Computed values

| formula | symmetry | theory | G-modulus [GPa] | E-modulus [GPa] | lateral contraction ratio ν | theoretical density [g/cm3] | bulk modulus [GPa] | universal anisotropy factor AU |
|---|---|---|---|---|---|---|---|---|
| tricopper silicide | No. 223 | DFT (r2SCAN) | 37.9 | 106 | 0.39 | 7.70 | 164 | 7.7 |